DFT results

BaPaW2N6 (Cmcm) by r²SCAN+rVV10 -> density 8.87 g/cm^3, decomposition energy (negative if stable) -82 meV atom⁻¹, cohesive energy per atom 6.66 eV per atom, density of states at the Fermi level 0.31 per eV per atom
HfTaB4 (Cmcm) by r2SCAN -> density 11.78 g/cm^3, decomposition energy (negative if stable) 21 meV atom⁻¹, cohesive energy per atom 7.40 eV per atom, density of states at the Fermi level 0.21 per eV per atom
NdYC (R-3m) by rev-vdW-DF2 -> density 5.68 g/cm^3, decomposition energy (negative if stable) 27 meV atom⁻¹, density of states at the Fermi level 0.79 per eV per atom
Ni(NO3)2 (P-3) by r²SCAN+U+rVV10 -> density 3.33 g/cm^3
Mo7Tc2Sn (P4/nmm) by r²SCAN+rVV10 -> density 10.10 g/cm^3, decomposition energy (negative if stable) 37 meV atom⁻¹, cohesive energy per atom 5.85 eV per atom, density of states at the Fermi level 0.62 per eV per atom
CsLi11Ta2Sb2S16 (P-1) by r²SCAN+rVV10 -> density 2.94 g/cm^3, cohesive energy per atom 3.98 eV per atom
MgNi2F6 (P-31m) by r²SCAN+U+rVV10 -> density 4.40 g/cm^3, decomposition energy (negative if stable) 26 meV atom⁻¹
Na2AgZn2TaO6 (C2/m) by r2SCAN -> density 6.78 g/cm^3, decomposition energy (negative if stable) 107 meV atom⁻¹, cohesive energy per atom 4.65 eV per atom
Mg3TeO6 (Pna21) by r2SCAN -> density 4.45 g/cm^3, decomposition energy (negative if stable) 28 meV atom⁻¹, cohesive energy per atom 4.75 eV per atom; vs expt.: Mg3TeO6 (rhombohedral Mg3TeO6 type, R-3): density 4.47 g/cm³ (X-ray density)
Y2PtGe6 (Cmce) by r2SCAN -> density 7.52 g/cm^3, decomposition energy (negative if stable) -14 meV atom⁻¹, cohesive energy per atom 4.79 eV per atom, density of states at the Fermi level 0.18 per eV per atom
Mg8Si7PoF48 (R-3) by r2SCAN -> density 3.39 g/cm^3, decomposition energy (negative if stable) 21 meV atom⁻¹, cohesive energy per atom 4.90 eV per atom
Y9ON6F5 (Cm) by r2SCAN -> density 5.58 g/cm^3, decomposition energy (negative if stable) 49 meV atom⁻¹, cohesive energy per atom 6.30 eV per atom, density of states at the Fermi level 0.14 per eV per atom